crystal; symmetry; method; remark; mean electron effective mass [electron masses]
KPdO6Br; P312, #149; mBEEF; doubtful; 2.33
SrVNO2; P4mm, #99; HSE06; doubtful; 0.68
Ca4Po3Te; Pm-3m, #221; r2SCAN; -; 0.36
Li4TiSnO6; C2/m, #12; r2SCAN+D3(BJ)-ATM; doubtful; 1.04
Rb2Li2GeO4; C2/m, #12; LDA; -; 0.38
CsK2Ac3Te6; C2/m, #12; HSE06; doubtful; 0.48
Ba3CaTe4; Cmmm; GLLB-SC; doubtful; 0.40
HgPbCl6; R-3, #148; optB88-vdW; -; 0.28